Calculated properties

When C14H12N2O2 [Pc] is calculated with hybrid DFT (HSE06), the computed minimum direct band gap is 3.20 eV and the bandgap calculated with spin–orbit coupling (SOC) is 2.94 eV.

When Cs3Dy2Te6Y [#12] is calculated with hybrid DFT (HSE06) (remark: 4f levels left out), the computed minimum direct band gap is 2.55 eV, the bandgap calculated with spin–orbit coupling (SOC) is 1.60 eV and the computed direct band gap with SOC is 2.42 eV.